Formula	Space group	Case	Functional	Remark	Result
TaW3Mo4Ru4Pt4	Immm	-4.5% biaxial strain in the (001) plane	PET-OMat-S (machine-learned potential)	-	ΔE vs. the undeformed cell 100.1 meV/atom; half-trace of the in-plane stress tensor (compression negative) -25.10 GPa
monoclinic NiFe<sub>2</sub>Se<sub>4</sub>	No. 12	-1.5% biaxial strain in the (001) plane	PET-OMat-S (machine-learned potential)	-	ΔE vs. the undeformed cell 3.892 meV/atom; half-trace of the in-plane stress tensor (compression negative) -2.484 GPa
UFe2Si2	I4/mmm	ε_biax = +1.5% in the (001) plane	TM	doubtful	ΔE vs. the undeformed cell 3.382 meV/atom; half-trace of the in-plane stress tensor (compression negative) 3.895 GPa
In8Al2P8BiSb	Pm	-2% biaxial strain in the (010) plane	PBEsol	-	ΔE vs. the undeformed cell 6.438 meV/atom; half-trace of the in-plane stress tensor (compression negative) -2.139 GPa
rhombohedral Ba<sub>4</sub>CaTe<sub>5</sub>	No. 166	+3% biaxial strain in the (0001) plane, other dimensions held	PBEsol	-	ΔE vs. the undeformed cell 15.17 meV/atom; half-trace of the in-plane stress tensor (compression negative) 1.970 GPa
quaternary Heusler CrFeCoGe	-	-0.8% biaxial strain in the (001) plane	MACE-MPA-0 (machine-learned potential)	-	ΔE vs. the undeformed cell 0.333 meV/atom; half-trace of the in-plane stress tensor (compression negative) -0.486 GPa
trigonal Bi<sub>2</sub>S<sub>3</sub> (bismuth sulfide)	No. 159	-0.8% biaxial strain in the (0001) plane	r2SCAN	-	ΔE vs. the undeformed cell 0.755 meV/atom; half-trace of the in-plane stress tensor (compression negative) -0.484 GPa
trigonal In<sub>5</sub>AlP<sub>4</sub>As<sub>2</sub>	No. 156	+1% biaxial strain in the (11-20) plane	SevenNet-0+D3(BJ) (machine-learned potential)	-	ΔE vs. the undeformed cell 1.592 meV/atom; half-trace of the in-plane stress tensor (compression negative) 0.990 GPa
tetragonal PbO<sub>2</sub> (lead dioxide)	No. 141	+2% biaxial strain in the (100) plane	MACE-MPA-0 (machine-learned potential)	-	ΔE vs. the undeformed cell 6.004 meV/atom; half-trace of the in-plane stress tensor (compression negative) 2.700 GPa
tetragonal Mg<sub>3</sub>BN<sub>3</sub> (magnesium boron nitride)	No. 123	+0.75% biaxial strain in the (100) plane	SOGGA11	-	ΔE vs. the undeformed cell 1.037 meV/atom; half-trace of the in-plane stress tensor (compression negative) 2.239 GPa
monoclinic FeTi<sub>2</sub>Si<sub>2</sub>	No. 12	-2% biaxial strain in the (001) plane	PET-OMat-S (machine-learned potential)	-	ΔE vs. the undeformed cell 11.34 meV/atom; half-trace of the in-plane stress tensor (compression negative) -6.787 GPa
BiTiF6	R-3	+0.75% uniaxial strain along [0001]	PET-OMat-S (machine-learned potential)	doubtful: it relaxed to a cell whose proportions differ from the given one's by over 8%	ΔE vs. the undeformed cell 0.051 meV/atom; uniaxial normal stress (compression negative) 0.156 GPa